formula, symmetry, theory, formation energy per atom [eV/atom]
rhombohedral Ca2Sn3O8, R-3m, HSE06, -2.15